Relaxed structures from a DFT study of interstitial H near the interface of Si2N2O on Si(001)

They can include metastable forms and reference structures, such as a clean host or a free molecule. Learned potentials proposed many of the starting structures, and made any amorphous part.

A periodic cell (H9N50O25Si161, net moment 1 μB), relaxed in r2SCAN:
245
Lattice="11.5491 0 0 0 11.5491 0 -0.0578 0.2343 28.0609" pbc="T T T"
O 7.356 7.473 0.102
N 11.325 0.229 0.168
N 3.5 3.329 0.358
Si 9.49 3.908 0.715
Si 6.536 11.481 0.671
Si 1.381 0.33 0.891
Si 5.1 3.696 0.919
Si 5.891 7.627 0.864
Si 1.366 7.764 0.906
Si 9.699 0.094 0.983
Si 10.477 7.803 0.987
Si 2.075 4.019 1.138
Si 1.899 9.804 2.036
Si 5.816 1.807 2.103
Si 9.62 5.866 2.074
Si 5.963 9.64 2.096
Si 9.525 2.059 2.246
Si 5.586 5.705 2.183
Si 9.757 9.668 2.248
Si 1.673 2.082 2.41
Si 1.926 5.976 2.361
Si 7.643 5.807 3.444
Si 3.899 9.751 3.376
Si 3.809 1.912 3.482
Si 7.625 1.983 3.589
Si 11.474 5.769 3.586
Si 7.787 9.611 3.567
Si 0.093 9.74 3.611
Si 11.36 2.037 3.737
Si 3.829 5.921 3.689
Si 3.838 3.874 4.868
Si 7.67 3.93 4.896
Si 7.683 7.696 4.91
Si 11.535 7.754 4.907
Si 3.869 7.889 4.912
Si 3.831 11.588 4.882
Si 7.699 11.574 4.908
Si 11.512 0.068 5.004
Si 11.477 3.946 5.038
Si 1.925 0.068 6.288
Si 5.759 0.053 6.255
Si 1.927 3.893 6.261
Si 5.745 3.921 6.255
Si 9.547 3.934 6.328
Si 9.608 7.737 6.289
Si 1.924 7.774 6.264
Si 5.771 7.791 6.299
Si 9.582 11.591 6.328
Si 1.92 1.997 7.639
Si 5.764 1.992 7.621
Si 1.943 5.819 7.611
Si 5.738 5.829 7.639
Si 1.893 9.689 7.641
Si 9.587 1.996 7.654
Si 9.588 5.832 7.69
Si 5.765 9.713 7.661
Si 9.586 9.665 7.67
Si -0.017 2.002 8.988
Si 3.834 2.002 8.99
Si 7.675 1.987 9.012
Si 0.014 5.796 8.98
Si 3.827 5.796 9.018
Si 7.651 5.813 9.032
Si -0.017 9.686 9.016
Si 3.821 9.682 9.005
Si 7.672 9.689 9.039
Si 3.788 0.087 10.338
Si 0.008 7.719 10.319
Si 3.826 7.737 10.33
Si -0.012 0.095 10.354
Si -0.002 3.896 10.397
Si 3.822 3.882 10.425
Si 7.662 3.881 10.422
Si 7.65 7.748 10.357
Si 7.719 11.629 10.38
H 5.74 1.63 10.808
Si 9.618 7.727 11.636
Si 9.636 0.102 11.732
Si 1.903 0.161 11.729
Si 5.737 0.279 11.692
Si 5.723 7.748 11.704
Si 1.92 7.757 11.694
Si 1.896 3.899 11.817
Si 5.736 3.883 11.814
Si 9.616 3.895 11.763
Si 9.638 9.655 12.948
Si 1.905 9.741 12.954
Si 5.7 9.716 12.96
Si 5.749 5.838 13.114
Si 1.924 5.873 13.117
Si 9.579 5.861 13.059
Si 9.659 1.986 13.18
Si 1.895 2.002 13.267
Si 5.721 2.054 13.333
Si 7.671 9.573 14.189
Si 3.78 9.727 14.326
Si 0.006 9.826 14.287
Si 11.495 5.994 14.392
Si 3.855 5.817 14.511
Si 7.68 5.791 14.468
Si 7.751 1.956 14.556
Si -0.03 2.044 14.693
Si 3.779 2.004 14.743
Si 7.665 11.379 15.601
Si 3.78 7.826 15.71
Si 7.595 7.771 15.72
Si -0.021 7.999 15.671
Si 7.832 3.911 15.916
Si 0.007 4.194 15.853
Si 3.795 11.452 15.918
Si 11.44 11.5 15.942
Si 3.808 4.026 16.099
Si 9.553 8.233 16.904
Si 5.848 10.703 16.896
Si 1.856 7.879 17.082
Si 5.65 8.189 17.059
Si 5.901 3.683 17.229
Si 9.371 11.126 17.172
Si 9.747 4.431 17.329
Si 1.803 4.657 17.331
Si 1.826 11.113 17.259
O 9.294 1.017 18.003
N 1.692 6.317 18.03
N 1.903 9.455 17.983
N 9.105 9.597 18.057
N 6.089 2.204 18.264
H 10.081 3.363 18.294
O 5.32 7.276 18.427
O 1.493 3.518 18.494
Si 9.77 6.591 18.462
N 1.93 0.67 18.603
N 6.312 4.705 18.628
Si 6.158 0.506 18.726
N 8.259 7.16 19.09
Si 1.728 2.215 19.419
Si 5.503 5.988 19.423
Si 8.854 1.467 19.486
Si 6.646 3.274 19.508
Si 8.299 8.854 19.48
N 11.021 7.058 19.64
N 4.859 11.221 19.604
Si 3.317 0.352 19.71
Si 1.116 6.566 19.683
Si 1.654 9.464 19.687
N 7.502 0.485 19.873
H 7.917 6.678 19.917
O 6.815 9.392 19.929
N 3.374 2.061 19.961
N 8.245 3.025 19.97
N 4.108 5.146 19.996
O 0.076 9.667 20.032
N 2.106 7.92 20.341
O 10.126 1.174 20.446
N 2.519 10.638 20.605
Si 4.119 3.421 20.662
Si 10.845 8.411 20.722
Si 5.511 10.017 20.747
O 5.711 3.13 20.845
N 1.336 5.321 20.783
O 6.271 6.483 20.831
N 0.809 2.494 20.937
N 9.225 8.791 20.945
Si 2.997 5.48 21.242
N 4.727 8.596 21.433
Si 7.495 0.341 21.591
Si 10.848 2.072 21.593
Si 8.434 3.272 21.687
O 10.047 3.501 21.79
Si 1.339 3.908 21.784
Si 3.075 8.136 21.809
N 3.056 3.885 21.874
N 6.028 11.14 21.987
H 7.693 4.445 22.128
Si 5.907 7.457 22.109
O -0.023 8.199 22.186
Si 2.419 10.784 22.279
N 8.716 10.983 22.337
N 8.038 1.776 22.49
N 3.052 6.587 22.519
Si 8.683 9.299 22.485
O 3.611 11.737 22.715
N 7.165 8.484 22.75
O 1.071 11.426 22.843
N 2.591 9.266 22.988
Si 5.132 0.327 23.216
N 10.751 1.427 23.216
Si 9.136 0.72 23.41
N 5.169 2.039 23.382
H 6.047 2.537 23.42
N 0.805 4.263 23.435
N 5.379 6.39 23.465
H 6.78 8.824 23.633
Si 11.097 8.077 23.747
Si 0.81 1.088 23.892
O 7.943 6.064 23.863
N 10.529 6.5 23.935
N 9.732 9.128 23.917
N 2.198 2.126 23.959
Si 3.772 5.976 23.991
Si 3.873 2.608 24.3
N 3.493 4.316 24.441
Si 11.314 5.103 24.422
Si 6.523 5.967 24.611
Si 2.193 9.365 24.645
Si 1.888 3.679 24.669
Si 9.206 5.943 24.82
N 0.878 8.22 24.846
N 5.399 11.353 24.812
N 8.517 11.567 24.904
N 9.869 4.352 25.012
H 1.78 10.701 24.952
H 5.207 10.407 25.115
O 6.545 4.464 25.221
Si 9.203 10.036 25.282
N 3.207 6.788 25.409
O 0.563 0.718 25.454
O 3.455 9.3 25.738
O 6.431 7.108 25.778
N 0.666 5.535 25.873
Si 1.509 6.985 25.875
N 4.123 2.074 25.968
Si 5.41 0.968 26.07
N 6.856 1.95 26.143
O 8.074 9.19 26.109
O 8.915 6.684 26.24
N 9.787 1.738 26.323
N 1.628 3.241 26.335
O 10.411 10.491 26.283
Si 8.252 0.979 26.368
Si 9.756 3.433 26.442
Si 10.974 0.479 26.544
Si 6.869 3.619 26.595
Si 7.698 7.703 26.604
Si 3.55 7.947 26.65
Si 2.937 2.431 27.143
Si 0.792 4.421 27.257
N 8.364 3.882 27.36
N 1.988 7.673 27.391
O 5.442 11.649 27.458
O 5.776 4.234 27.575
H 10.021 8.182 27.635
N 10.782 3.982 27.692
O 4.715 8.025 27.731
O 2.404 1.01 27.785
N 8.138 0.283 28.003

A periodic cell (H9N50O25Si161, net moment 1 μB), relaxed in r2SCAN:
245
Lattice="11.5491 0 0 0 11.5491 0 -0.0578 0.2343 28.0609" pbc="T T T"
O 7.356 7.481 0.105
N 11.325 0.232 0.168
N 3.499 3.338 0.36
Si 9.491 3.916 0.717
Si 6.537 11.487 0.672
Si 1.379 0.337 0.892
Si 5.099 3.704 0.921
Si 5.892 7.635 0.866
Si 1.364 7.775 0.906
Si 9.699 0.101 0.983
Si 10.477 7.817 0.988
Si 2.073 4.029 1.14
Si 1.899 9.815 2.039
Si 5.813 1.813 2.102
Si 9.623 5.879 2.073
Si 5.962 9.65 2.1
Si 9.525 2.066 2.246
Si 5.584 5.716 2.185
Si 9.754 9.68 2.252
Si 1.666 2.09 2.408
Si 1.917 5.989 2.361
Si 7.646 5.828 3.439
Si 3.9 9.768 3.381
Si 3.802 1.92 3.475
Si 7.624 1.993 3.584
Si 11.47 5.779 3.596
Si 7.784 9.628 3.573
Si 0.092 9.748 3.612
Si 11.356 2.044 3.74
Si 3.822 5.943 3.683
Si 3.819 3.888 4.846
Si 7.694 0.045 4.917
Si 3.83 0.06 4.892
Si 7.681 3.946 4.877
Si 7.68 7.714 4.914
Si 11.531 7.768 4.916
Si 3.865 7.907 4.915
Si 11.51 0.074 5.006
Si 11.473 3.949 5.046
Si 5.739 3.977 6.195
Si 1.921 0.069 6.293
Si 5.758 0.087 6.266
Si 1.926 3.897 6.268
Si 9.54 3.938 6.336
Si 1.922 7.786 6.271
Si 5.766 7.828 6.3
Si 9.603 7.75 6.297
Si 9.58 11.593 6.332
Si 1.906 1.993 7.645
Si 1.938 5.828 7.611
Si 5.733 5.854 7.621
Si 9.593 1.991 7.66
Si 5.759 2.134 7.693
Si 9.586 5.841 7.69
Si 1.897 9.698 7.656
Si 5.761 9.748 7.67
Si 9.576 9.675 7.686
H 5.766 3.477 8.645
Si 3.796 2.002 9.02
Si 7.705 1.982 9.042
Si 11.528 2.003 9.004
Si 0.011 5.799 8.983
Si 3.824 5.804 9.009
Si 7.647 5.819 9.023
Si 3.826 9.705 9.023
Si 11.529 9.69 9.022
Si 7.659 9.71 9.058
Si 0.005 7.72 10.323
Si 3.827 7.741 10.33
Si -0.018 0.092 10.367
Si 3.829 0.105 10.379
Si 7.668 0.095 10.423
Si -0.005 3.902 10.406
Si 3.802 3.895 10.426
Si 7.678 3.891 10.421
Si 7.643 7.75 10.357
Si 9.613 7.724 11.637
Si 9.621 0.101 11.74
Si 1.906 0.161 11.735
Si 5.721 7.717 11.709
Si 1.919 7.755 11.695
Si 5.727 0.123 11.779
Si 1.889 3.904 11.83
Si 5.735 3.87 11.786
Si 9.619 3.898 11.778
Si 9.627 9.648 12.953
Si 1.905 9.736 12.96
Si 5.696 9.669 12.989
Si 5.749 5.804 13.114
Si 1.919 5.875 13.125
Si 9.58 5.862 13.069
Si 9.66 1.981 13.186
Si 1.887 1.997 13.269
Si 5.722 2.008 13.259
Si 7.668 9.538 14.209
Si 3.774 9.695 14.342
Si 0.001 9.82 14.287
Si 11.494 5.996 14.401
Si 7.735 1.936 14.533
Si 3.854 5.799 14.512
Si 7.678 5.773 14.473
Si 3.79 1.985 14.712
Si 11.517 2.038 14.701
Si 7.661 11.364 15.597
Si 7.599 7.746 15.738
Si 3.78 7.802 15.723
Si -0.019 7.997 15.678
Si 7.823 3.886 15.909
Si 0.002 4.19 15.855
Si 3.799 11.442 15.912
Si 11.439 11.491 15.946
Si 3.808 4.003 16.091
Si 9.558 8.219 16.914
Si 5.847 10.692 16.898
Si 1.858 7.867 17.087
Si 5.652 8.177 17.067
Si 5.897 3.672 17.229
Si 9.367 11.117 17.171
Si 9.74 4.416 17.329
Si 1.8 4.646 17.331
Si 1.829 11.107 17.259
O 9.289 1.009 18.002
N 1.691 6.305 18.034
N 1.911 9.448 17.983
N 9.102 9.588 18.057
N 6.087 2.196 18.265
H 10.083 3.347 18.29
O 5.319 7.27 18.437
O 1.493 3.509 18.496
Si 9.77 6.579 18.469
N 1.933 0.664 18.604
N 6.309 4.696 18.627
Si 6.158 0.498 18.726
N 8.26 7.152 19.098
Si 1.729 2.207 19.422
Si 5.503 5.979 19.428
Si 8.853 1.461 19.486
Si 6.644 3.266 19.508
Si 8.3 8.847 19.482
N 11.021 7.046 19.649
N 4.86 11.214 19.606
Si 3.318 0.345 19.711
Si 1.116 6.557 19.686
Si 1.657 9.456 19.686
N 7.502 0.479 19.875
H 7.917 6.671 19.924
O 6.817 9.386 19.933
N 3.374 2.054 19.965
N 8.244 3.02 19.969
N 4.108 5.139 20.001
O 0.078 9.657 20.027
N 2.107 7.913 20.343
O 10.127 1.17 20.445
N 2.519 10.632 20.606
Si 4.119 3.413 20.666
Si 10.847 8.404 20.724
Si 5.513 10.012 20.75
O 5.712 3.122 20.847
N 1.338 5.314 20.787
O 6.271 6.475 20.836
N 0.81 2.488 20.94
N 9.228 8.788 20.948
Si 2.998 5.473 21.248
N 4.728 8.591 21.435
Si 7.495 0.338 21.592
Si 10.847 2.068 21.592
Si 8.434 3.269 21.685
O 10.047 3.498 21.788
Si 1.34 3.902 21.788
Si 3.076 8.131 21.811
N 3.057 3.878 21.88
N 6.028 11.136 21.989
H 7.694 4.443 22.128
Si 5.908 7.453 22.111
O -0.02 8.201 22.189
Si 2.419 10.781 22.279
N 8.715 10.98 22.339
N 8.038 1.774 22.49
N 3.052 6.583 22.522
Si 8.684 9.297 22.486
N 7.166 8.482 22.75
O 3.61 11.735 22.717
O 1.071 11.424 22.843
N 2.592 9.263 22.989
Si 5.13 0.326 23.218
N 10.751 1.425 23.216
Si 9.136 0.719 23.41
N 5.168 2.038 23.384
H 6.047 2.536 23.42
N 0.804 4.261 23.438
N 5.379 6.39 23.469
H 6.778 8.829 23.629
Si 11.099 8.079 23.749
Si 0.811 1.086 23.892
O 7.943 6.066 23.866
N 10.53 6.502 23.936
N 9.733 9.129 23.919
N 2.198 2.124 23.962
Si 3.773 5.976 23.996
Si 3.873 2.609 24.302
N 3.493 4.316 24.445
Si 11.315 5.104 24.424
Si 6.524 5.968 24.615
Si 2.195 9.366 24.645
Si 1.887 3.678 24.671
Si 9.207 5.947 24.823
N 0.878 8.223 24.849
N 5.399 11.355 24.814
N 8.516 11.569 24.906
N 9.869 4.355 25.015
H 1.785 10.703 24.951
H 5.212 10.408 25.119
O 6.546 4.465 25.223
Si 9.202 10.037 25.283
N 3.208 6.789 25.413
O 0.562 0.717 25.455
O 3.457 9.302 25.738
O 6.432 7.108 25.783
N 0.666 5.539 25.875
Si 1.51 6.989 25.877
N 4.123 2.077 25.971
Si 5.41 0.971 26.071
N 6.855 1.953 26.145
O 8.071 9.193 26.109
O 8.917 6.688 26.242
N 9.787 1.742 26.324
N 1.627 3.244 26.338
O 10.409 10.493 26.285
Si 8.251 0.982 26.369
Si 9.756 3.437 26.444
Si 10.973 0.481 26.544
Si 6.869 3.622 26.598
Si 7.698 7.706 26.606
Si 3.551 7.95 26.652
Si 2.938 2.437 27.146
Si 0.792 4.426 27.258
N 8.363 3.886 27.363
N 1.989 7.679 27.393
O 5.442 11.651 27.459
O 5.777 4.24 27.576
H 10.018 8.195 27.637
N 10.782 3.987 27.695
O 4.716 8.033 27.734
O 2.405 1.016 27.789
N 8.137 0.288 28.004

A periodic cell (H9N50O25Si161, net moment 1 μB), relaxed in r2SCAN:
245
Lattice="11.5491 0 0 0 11.5491 0 -0.0578 0.2343 28.0609" pbc="T T T"
O 7.361 7.47 0.101
N 11.333 0.233 0.165
N 3.505 3.334 0.356
Si 9.499 3.912 0.713
Si 6.543 11.483 0.67
Si 1.388 0.333 0.889
Si 5.105 3.701 0.917
Si 5.896 7.63 0.859
Si 1.383 7.767 0.902
Si 9.708 0.096 0.98
Si 10.509 7.804 0.962
Si 2.08 4.025 1.137
Si 1.91 9.807 2.032
Si 5.824 1.811 2.097
Si 9.642 5.881 2.054
Si 5.972 9.641 2.09
Si 9.536 2.062 2.241
Si 5.591 5.712 2.179
Si 9.778 9.658 2.223
Si 1.677 2.087 2.407
Si 1.934 5.982 2.361
Si 7.669 5.833 3.406
Si 3.908 9.754 3.371
Si 3.816 1.918 3.475
Si 7.816 9.595 3.532
Si 7.636 1.988 3.578
Si 11.481 5.78 3.589
Si 0.102 9.746 3.606
Si 11.367 2.043 3.739
Si 3.835 5.927 3.688
Si 7.712 3.96 4.848
Si 3.834 0.046 4.873
Si 3.839 3.877 4.865
Si 7.69 7.7 4.901
Si 11.537 7.767 4.912
Si 3.871 7.896 4.913
Si 7.738 11.555 4.862
Si 11.523 0.073 5.007
Si 11.488 3.952 5.043
Si 5.789 3.984 6.181
Si 5.802 11.55 6.182
Si 1.936 0.069 6.296
Si 1.938 3.905 6.274
Si 9.55 3.94 6.33
Si 1.926 7.787 6.269
Si 5.774 7.798 6.295
Si 9.607 7.75 6.291
Si 9.587 11.594 6.327
Si 6.124 1.994 7.331
Si 1.851 2.001 7.642
Si 1.931 5.833 7.616
Si 5.735 5.837 7.639
Si 9.588 1.998 7.657
Si 9.586 5.843 7.685
Si 1.891 9.699 7.656
Si 5.764 9.721 7.663
Si 9.576 9.676 7.678
H 4.783 2.086 8.275
Si 7.705 2.006 9.028
Si 11.504 2.002 9.009
Si 0.001 5.805 8.988
Si 3.813 5.824 9.014
Si 7.648 5.838 9.024
Si 3.823 9.718 9.014
Si 11.521 9.692 9.023
Si 7.658 9.72 9.051
Si 3.512 2.045 9.249
Si -0.006 7.726 10.328
Si 3.816 7.761 10.337
Si 7.645 0.113 10.409
Si 11.517 0.091 10.371
Si 7.638 3.911 10.414
Si 11.522 3.907 10.407
Si 7.635 7.766 10.36
Si 3.798 11.63 10.428
Si 3.756 3.975 10.502
Si 9.602 7.732 11.642
Si 9.598 0.106 11.733
Si 5.711 7.729 11.712
Si 1.903 7.763 11.703
Si 1.875 0.149 11.762
Si 5.72 0.135 11.784
Si 5.718 3.884 11.806
Si 9.588 3.899 11.769
Si 1.839 3.932 11.869
Si 1.877 9.732 12.984
Si 5.681 9.679 12.993
Si 9.607 9.657 12.955
Si 5.73 5.822 13.126
Si 9.555 5.866 13.067
Si 9.64 1.985 13.182
Si 1.886 5.9 13.154
Si 1.869 2.003 13.279
Si 5.705 2.015 13.268
Si 7.652 9.545 14.215
Si 3.759 9.702 14.349
Si -0.027 9.822 14.299
Si 11.459 6.008 14.416
Si 7.721 1.942 14.537
Si 3.834 5.809 14.522
Si 7.66 5.782 14.481
Si 3.772 1.993 14.721
Si 11.496 2.044 14.704
Si 7.647 11.371 15.602
Si 3.766 7.81 15.731
Si 7.584 7.754 15.744
Si 11.502 8.004 15.691
Si 7.81 3.892 15.912
Si -0.015 4.194 15.86
Si 3.785 11.448 15.917
Si 11.422 11.497 15.952
Si 3.795 4.009 16.097
Si 9.539 8.224 16.924
Si 5.834 10.699 16.904
Si 1.841 7.872 17.088
Si 5.637 8.185 17.072
Si 5.886 3.676 17.233
Si 9.353 11.122 17.176
Si 9.725 4.421 17.334
Si 1.786 4.65 17.332
Si 1.814 11.111 17.262
O 9.277 1.016 18.004
N 1.677 6.309 18.034
N 1.896 9.452 17.984
N 9.087 9.594 18.065
N 6.079 2.2 18.269
H 10.067 3.35 18.294
O 5.309 7.275 18.441
O 1.48 3.512 18.496
Si 9.757 6.582 18.476
N 1.921 0.666 18.606
N 6.303 4.701 18.628
Si 6.149 0.502 18.732
N 8.248 7.154 19.105
Si 1.719 2.211 19.422
Si 5.495 5.983 19.428
Si 8.845 1.466 19.489
Si 6.638 3.272 19.51
Si 8.29 8.85 19.489
N 4.851 11.219 19.611
Si 3.308 0.348 19.711
Si 1.106 6.559 19.688
N 11.011 7.048 19.652
Si 1.646 9.459 19.688
N 7.494 0.483 19.878
H 7.906 6.677 19.934
O 6.807 9.389 19.936
N 3.366 2.057 19.962
N 8.237 3.023 19.974
N 4.099 5.14 19.996
O 0.068 9.66 20.03
N 2.099 7.915 20.342
O 10.12 1.173 20.446
N 2.511 10.634 20.605
Si 4.112 3.416 20.663
Si 10.839 8.406 20.727
O 5.704 3.127 20.848
N 1.33 5.316 20.787
O 6.262 6.476 20.837
Si 5.504 10.014 20.753
N 0.803 2.49 20.941
N 9.22 8.789 20.952
Si 2.991 5.474 21.244
N 4.721 8.593 21.436
Si 7.491 0.338 21.595
Si 10.841 2.071 21.594
Si 8.428 3.27 21.69
O 10.04 3.5 21.791
Si 1.334 3.903 21.788
Si 3.069 8.131 21.809
N 3.051 3.879 21.877
N 6.025 11.136 21.991
H 7.686 4.442 22.133
Si 5.903 7.455 22.112
O -0.025 8.203 22.19
Si 2.414 10.78 22.279
N 8.712 10.981 22.341
N 8.034 1.773 22.493
N 3.049 6.583 22.519
Si 8.678 9.297 22.49
O 3.607 11.731 22.717
N 7.159 8.484 22.753
O 1.067 11.424 22.843
N 2.585 9.262 22.988
Si 5.127 0.325 23.219
N 10.748 1.426 23.217
Si 9.134 0.719 23.412
N 5.167 2.036 23.38
H 6.047 2.532 23.416
N 0.803 4.26 23.438
N 5.378 6.387 23.466
H 6.769 8.83 23.631
Si 11.097 8.079 23.75
Si 0.81 1.087 23.89
O 7.944 6.065 23.859
N 10.532 6.501 23.935
N 9.73 9.127 23.921
N 2.199 2.124 23.959
Si 3.773 5.973 23.99
Si 3.874 2.607 24.3
N 3.494 4.315 24.44
Si 11.316 5.104 24.424
Si 6.525 5.968 24.61
Si 2.194 9.365 24.644
Si 1.889 3.677 24.669
Si 9.207 5.944 24.818
N 5.399 11.354 24.814
N 0.878 8.222 24.85
N 8.516 11.567 24.907
N 9.87 4.354 25.011
H 1.785 10.702 24.952
H 5.21 10.408 25.12
O 6.551 4.465 25.22
Si 9.203 10.037 25.285
N 3.21 6.787 25.405
O 0.566 0.718 25.453
O 3.462 9.3 25.731
O 6.434 7.111 25.774
N 0.669 5.538 25.874
Si 1.515 6.987 25.875
N 4.127 2.077 25.968
Si 5.414 0.971 26.07
N 6.859 1.953 26.143
O 8.076 9.192 26.114
O 8.916 6.684 26.237
N 9.791 1.74 26.32
N 1.632 3.243 26.336
O 10.413 10.493 26.283
Si 8.255 0.981 26.369
Si 9.76 3.434 26.441
Si 10.977 0.481 26.542
Si 6.874 3.622 26.595
Si 7.7 7.703 26.603
Si 3.56 7.947 26.643
Si 2.943 2.435 27.143
Si 0.797 4.423 27.256
N 8.369 3.884 27.362
N 2.002 7.675 27.388
O 5.447 11.652 27.458
O 5.781 4.239 27.573
H 10.054 8.177 27.609
N 10.788 3.981 27.689
O 4.727 8.03 27.721
O 2.412 1.013 27.785
N 8.144 0.287 28.003

A periodic cell (H9N50O25Si161, net moment 1 μB), relaxed in r2SCAN:
245
Lattice="11.5491 0 0 0 11.5491 0 -0.0578 0.2343 28.0609" pbc="T T T"
O 7.36 7.473 0.104
N 11.329 0.23 0.168
N 3.504 3.332 0.359
Si 9.496 3.91 0.717
Si 6.541 11.482 0.672
Si 1.385 0.332 0.892
Si 5.104 3.698 0.92
Si 5.896 7.628 0.864
Si 1.369 7.766 0.906
Si 9.704 0.097 0.984
Si 10.485 7.806 0.99
Si 2.077 4.022 1.139
Si 1.903 9.806 2.034
Si 5.819 1.809 2.102
Si 9.629 5.869 2.077
Si 5.967 9.642 2.096
Si 9.531 2.062 2.249
Si 5.59 5.708 2.185
Si 9.765 9.673 2.249
Si 1.674 2.085 2.41
Si 1.925 5.98 2.362
Si 7.652 5.814 3.441
Si 3.901 9.753 3.371
Si 3.811 1.915 3.48
Si 7.63 1.987 3.587
Si 11.479 5.772 3.597
Si 7.795 9.612 3.563
Si 0.101 9.749 3.616
Si 11.365 2.041 3.743
Si 3.828 5.928 3.686
Si 3.832 0.04 4.874
Si 3.836 3.881 4.861
Si 7.684 3.938 4.889
Si 7.684 7.701 4.91
Si 11.533 7.764 4.911
Si 3.867 7.895 4.911
Si 7.713 11.575 4.9
Si 11.524 0.078 5.018
Si 11.486 3.944 5.053
Si 5.75 3.945 6.229
Si 5.766 11.592 6.229
Si 1.944 0.074 6.304
Si 1.943 3.891 6.278
Si 9.55 3.934 6.337
Si 9.605 7.748 6.294
Si 1.921 7.784 6.263
Si 5.768 7.8 6.297
Si 9.588 11.595 6.334
Si 5.797 2 7.55
Si 1.934 5.831 7.607
Si 5.735 5.838 7.635
Si 1.953 1.999 7.668
Si 9.601 1.994 7.667
Si 9.585 5.84 7.688
Si 1.894 9.692 7.651
Si 5.761 9.721 7.661
Si 9.574 9.674 7.682
Si 0.001 2 9
Si 7.663 2.006 8.997
Si 0.008 5.801 8.981
Si 3.815 5.831 9.006
Si 7.648 5.835 9.026
Si 3.821 9.698 9.013
Si 11.526 9.689 9.019
Si 3.967 2.02 9.069
Si 7.656 9.72 9.053
H 5.299 2.132 10.028
Si 0.001 7.722 10.322
Si 3.826 7.752 10.34
Si 7.643 0.12 10.4
Si 11.519 0.091 10.364
Si -0.02 3.901 10.398
Si 7.643 3.902 10.406
Si 3.781 3.958 10.446
Si 7.64 7.765 10.359
Si 3.81 11.626 10.384
Si 9.609 7.729 11.636
Si 9.598 0.108 11.722
Si 1.89 0.157 11.731
Si 5.721 7.725 11.717
Si 1.913 7.758 11.696
Si 5.712 0.115 11.773
Si 1.862 3.909 11.832
Si 5.716 3.899 11.796
Si 9.594 3.893 11.759
Si 9.62 9.658 12.946
Si 1.901 9.737 12.962
Si 5.699 9.673 12.998
Si 5.75 5.821 13.131
Si 1.915 5.88 13.128
Si 9.569 5.86 13.058
Si 5.706 2.012 13.245
Si 9.646 1.982 13.175
Si 1.881 1.997 13.265
Si 7.67 9.538 14.214
Si 3.772 9.697 14.343
Si -0.007 9.826 14.282
Si 11.483 5.995 14.395
Si 7.722 1.939 14.523
Si 3.85 5.804 14.517
Si 7.679 5.78 14.48
Si 3.784 1.988 14.71
Si 11.507 2.041 14.691
Si 7.656 11.37 15.595
Si 7.602 7.75 15.744
Si 3.775 7.806 15.726
Si -0.026 7.999 15.671
Si 7.819 3.886 15.906
Si -0.004 4.19 15.851
Si 3.794 11.444 15.911
Si 11.434 11.495 15.942
Si 3.804 4.004 16.09
Si 9.558 8.224 16.916
Si 5.844 10.695 16.897
Si 1.852 7.869 17.084
Si 5.65 8.179 17.066
Si 5.895 3.672 17.229
Si 9.363 11.123 17.169
Si 9.736 4.418 17.326
Si 1.795 4.646 17.328
Si 1.823 11.108 17.258
O 9.288 1.013 18.002
N 1.685 6.306 18.031
N 1.902 9.449 17.981
N 9.102 9.594 18.058
N 6.087 2.197 18.265
H 10.081 3.35 18.289
O 5.318 7.271 18.437
O 1.488 3.509 18.493
Si 9.77 6.581 18.468
N 1.93 0.663 18.603
N 6.309 4.697 18.626
Si 6.157 0.498 18.726
N 8.26 7.154 19.096
Si 1.727 2.208 19.419
Si 5.503 5.98 19.426
Si 8.852 1.463 19.486
Si 6.644 3.268 19.507
Si 8.3 8.85 19.482
N 4.859 11.215 19.606
Si 3.316 0.345 19.709
Si 1.115 6.556 19.685
N 11.02 7.045 19.65
Si 1.654 9.456 19.685
N 7.502 0.48 19.875
H 7.916 6.675 19.922
O 6.816 9.387 19.932
N 3.373 2.054 19.961
N 8.244 3.02 19.97
N 4.108 5.138 19.998
O 0.076 9.657 20.029
N 2.107 7.912 20.341
O 10.126 1.17 20.445
N 2.518 10.631 20.604
Si 4.119 3.413 20.663
Si 10.847 8.403 20.725
Si 5.512 10.011 20.749
O 5.711 3.123 20.846
N 1.338 5.313 20.786
O 6.272 6.474 20.835
N 0.809 2.488 20.939
N 9.227 8.787 20.948
Si 2.999 5.472 21.245
N 4.728 8.59 21.434
Si 7.496 0.337 21.592
Si 10.847 2.068 21.593
Si 8.434 3.268 21.686
O 10.046 3.497 21.789
Si 1.341 3.901 21.786
Si 3.076 8.129 21.809
N 3.058 3.877 21.877
N 6.029 11.135 21.988
H 7.693 4.441 22.13
Si 5.909 7.452 22.11
O -0.02 8.199 22.189
Si 2.42 10.779 22.278
N 8.716 10.979 22.339
N 8.039 1.772 22.49
N 3.053 6.581 22.52
Si 8.684 9.295 22.487
O 3.612 11.731 22.716
N 7.166 8.481 22.75
O 1.072 11.422 22.843
N 2.593 9.26 22.988
Si 5.132 0.323 23.217
N 10.752 1.423 23.216
Si 9.137 0.717 23.411
N 5.17 2.035 23.383
H 6.05 2.533 23.417
N 0.806 4.258 23.437
N 5.381 6.387 23.467
H 6.777 8.827 23.629
Si 11.1 8.076 23.749
Si 0.813 1.084 23.891
O 7.946 6.063 23.864
N 10.533 6.499 23.936
N 9.734 9.126 23.919
N 2.201 2.122 23.96
Si 3.775 5.973 23.993
Si 3.876 2.606 24.301
N 3.496 4.313 24.443
Si 11.317 5.101 24.423
Si 6.526 5.966 24.613
Si 2.197 9.363 24.644
Si 1.89 3.675 24.669
Si 9.209 5.943 24.821
N 0.88 8.22 24.849
N 5.401 11.352 24.814
N 8.519 11.566 24.906
N 9.871 4.352 25.014
H 1.789 10.7 24.951
H 5.214 10.405 25.119
O 6.551 4.463 25.223
Si 9.205 10.035 25.284
N 3.21 6.785 25.41
O 0.566 0.714 25.454
O 3.46 9.298 25.738
O 6.435 7.107 25.78
N 0.669 5.535 25.874
Si 1.513 6.985 25.876
N 4.127 2.074 25.97
Si 5.414 0.968 26.07
N 6.859 1.95 26.144
O 8.076 9.19 26.112
O 8.919 6.684 26.241
N 9.791 1.738 26.324
N 1.632 3.24 26.337
O 10.412 10.49 26.286
Si 8.255 0.979 26.369
Si 9.76 3.433 26.444
Si 10.977 0.478 26.544
Si 6.873 3.619 26.597
Si 7.702 7.702 26.605
Si 3.554 7.944 26.651
Si 2.942 2.433 27.145
Si 0.796 4.421 27.257
N 8.368 3.881 27.364
N 1.992 7.672 27.392
O 5.447 11.649 27.458
O 5.78 4.236 27.576
H 10.023 8.185 27.64
N 10.787 3.983 27.694
O 4.719 8.024 27.732
O 2.409 1.012 27.788
N 8.142 0.285 28.005
